r2SCAN+U predicts that La2FeCrO6 (P21/c) has a shear modulus G of 89 GPa and a Young's modulus E of 230 GPa.
r2SCAN+rVV10 predicts that In$_{2}$PrLi (Fm$\bar{3}$m) has a shear modulus G of 16 GPa and a Young's modulus E of 43 GPa.
DFT (r2SCAN) predicts that La2Cu2Ga (Immm) has a shear modulus G of 19 GPa and a Young's modulus E of 51 GPa.
r2SCAN+U predicts that UCr$_{2}$O$_{6}$ (P$\bar{3}$1m) has a shear modulus G of 88 GPa and a Young's modulus E of 234 GPa.
DFT (r2SCAN) predicts that Zn$_{16}$Cu$_{7}$Zr$_{6}$ (Fm$\bar{3}$m) has a shear modulus G of 47 GPa and a Young's modulus E of 125 GPa.
r2SCAN+rVV10 predicts that Ga$_{4}$CdSb$_{4}$S (R3m) has a shear modulus G of 31 GPa and a Young's modulus E of 78 GPa.
r2SCAN+rVV10 gives As3Se2 (R-3m) a shear modulus G of 17 GPa and a Young's modulus E of 45 GPa.
DFT (r2SCAN) gives perovskite strontium molybdenum trioxide (Pm$\bar{3}$m) a shear modulus G of 88 GPa and a Young's modulus E of 228 GPa. Experiment gives it a shear modulus of 70 GPa (cubic perovskite).
DFT (r2SCAN) gives Pb$_{3}$Zr$_{5}$O (P6$_{3}$/mcm) a shear modulus G of 49 GPa and a Young's modulus E of 129 GPa.
r2SCAN+rVV10 predicts that ZnMgTeS (P3m1) has a shear modulus G of 21 GPa and a Young's modulus E of 55 GPa.
DFT (r2SCAN) gives Al$_{8}$Cu$_{4}$Lu (I4/mmm) a shear modulus G of 73 GPa and a Young's modulus E of 180 GPa.
DFT (r2SCAN) gives Sr3Cu2Sn7 (Cmmm) a shear modulus G of 27 GPa and a Young's modulus E of 68 GPa.
DFT (r2SCAN) predicts that FeRh5Ga4 (R-3m) has a shear modulus G of 85 GPa and a Young's modulus E of 225 GPa.
DFT (r2SCAN) gives Ti2Ta5 (I4/mmm) a shear modulus G of 50 GPa and a Young's modulus E of 137 GPa.
DFT (r2SCAN) predicts that Cr$_{2}$F$_{5}$ (dichromium pentafluoride) (C2/c) has a shear modulus G of 33 GPa and a Young's modulus E of 81 GPa.
DFT (r2SCAN) gives CaHfS$_{3}$ (calcium hafnium sulfide) (Pnma) a shear modulus G of 45 GPa and a Young's modulus E of 113 GPa.
DFT (r2SCAN) gives HoHfB4 (P6/mmm) a shear modulus G of 213 GPa and a Young's modulus E of 480 GPa.
DFT (r2SCAN) predicts that CdCuAgSiTe$_{4}$ (I$\bar{4}$) has a shear modulus G of 19 GPa and a Young's modulus E of 50 GPa.
r2SCAN+U predicts that CrBiLaO$_{6}$ (Cc) has a shear modulus G of 48 GPa and a Young's modulus E of 129 GPa.
DFT (r2SCAN) predicts that laurionite-type lead hydroxide iodide has a shear modulus G of 11 GPa and a Young's modulus E of 29 GPa.
DFT (r2SCAN) predicts that NdCdSn (I4/mmm) has a shear modulus G of 37 GPa and a Young's modulus E of 92 GPa.
r2SCAN+U predicts that Cr$_{6}$O$_{11}$ (P$\bar{1}$) has a shear modulus G of 115 GPa and a Young's modulus E of 295 GPa.
DFT (r2SCAN) gives KV2I6 (P-31m) a shear modulus G of 7 GPa and a Young's modulus E of 17 GPa.
r2SCAN+rVV10 gives Au$_{2}$SrGeS$_{4}$ (I222) a shear modulus G of 11 GPa and a Young's modulus E of 29 GPa.
DFT (r2SCAN) gives Bi6SeO12 (R-3) a shear modulus G of 18 GPa and a Young's modulus E of 49 GPa.
r2SCAN+U gives PtCuF$_{6}$ (P$\bar{1}$) a shear modulus G of 23 GPa and a Young's modulus E of 60 GPa.
r2SCAN+rVV10 gives Al$_{2}$CuAgS$_{4}$ (I$\bar{4}$2m) a shear modulus G of 27 GPa and a Young's modulus E of 73 GPa.
DFT (r2SCAN) predicts that Li2ZnMnF6 (R-3) has a shear modulus G of 33 GPa and a Young's modulus E of 88 GPa.
DFT (PBEsol) predicts that La2Te (I4/mmm) has a shear modulus G of 26 GPa and a Young's modulus E of 69 GPa.
DFT (r2SCAN) predicts that Y6C2N (C2/m) has a shear modulus G of 31 GPa and a Young's modulus E of 82 GPa.
r2SCAN+D4 gives Y$_{2}$GeCl$_{2}$ (R$\bar{3}$m) a shear modulus G of 17 GPa and a Young's modulus E of 41 GPa.
DFT (PBEsol) predicts that half-Heusler PdMgSb (F$\bar{4}$3m) has a shear modulus G of 33 GPa and a Young's modulus E of 89 GPa.